First-principles data

Q: What does DFT-r2SCAN give for the (01$\bar{1}$8) facet of Y$_{4}$N$_{3}$S [R$\bar{3}$m]?
A: The surface energy is 1.00 J/m².

Task: estimate the r²SCAN+rVV10 result for SmBiS$_{3}$ [Pnma].
Answer: shear modulus 27 GPa and Young's modulus 70 GPa